{"formula": "Cd3Zn2S3Te2", "sg": "Cm", "case": "Hg substituting for Cd (site 3 of 3), 1 in 9", "xc": "SevenNet-l3i5 (machine-learned potential)", "energy of substitution [eV]": 0.94}